Calculated properties

PBEsol on HSE06 geometries run on w-AlN, Zr atom occupying an Al lattice site neighboring a vacant N site, charge +1, spin 1/2, about Cs symmetry, nucleus: Al with 4 N at 1.89 to 1.90 Å, 3.19 Å from the atom with the most spin (remark: the isotropic part lacks core polarization) finished: isotropic ²⁷Al hyperfine coupling a = 16.2 MHz, axial ²⁷Al hyperfine coupling b (A∥ = a + 2b) = 0.95 MHz
r2SCAN on HSE06 geometries run on sapphire (Al₂O₃), C atom occupying an Al lattice site neighboring a Ge atom occupying an Al lattice site, charge +1, spin 1/2, about C3 symmetry, nucleus: Al with 6 O at 1.88 to 1.96 Å, 2.75 Å from the atom with the most spin (remark: the isotropic part lacks core polarization) finished: isotropic ²⁷Al hyperfine coupling a = -7.24 MHz, axial ²⁷Al hyperfine coupling b (A∥ = a + 2b) = 1.45 MHz